First-principles data

formula  symmetry  theory  net spin moment [Bohr magnetons per atom]
tetragonal CaLa  P4/nmm  r2SCAN meta-GGA  0.00